Computed values

crystal  space group  system  functional  remark  result
W2N in amorphous form  -  melt-quenched  PBEsol  a learned potential made the glass  typical spacing between each nitrogen atom and the closest other nitrogen atom 2.64 Å; typical distance from N to its nearest W neighbor 2.01 Å; typical spacing between each tungsten atom and the closest other tungsten atom 2.66 Å
ZrN  Fm-3m  vacancies created by randomly removing N atoms, 12.0 per 100 lattice sites, or 24% of the N sites  PBEsol  -  typical N–N NN distance 3.21 Å; typical nearest-neighbor distance from N to Zr 2.23 Å; typical Zr–Zr NN distance 3.13 Å
Ir80N20 in amorphous form  -  melt-quenched  PBEsol  some light atoms bonded to each other; a learned potential made the glass  typical spacing between each nitrogen atom and the closest other nitrogen atom 2.77 Å; typical distance from N to its nearest Ir neighbor 1.94 Å; typical spacing between each iridium atom and the closest other iridium atom 2.58 Å
Ir  Fm-3m  random distribution of interstitial nitrogen, 2.9 per 100 lattice sites  PBEsol  -  typical N–N NN distance 5.32 Å; typical nearest-neighbor distance from N to Ir 1.91 Å; typical Ir–Ir NN distance 2.68 Å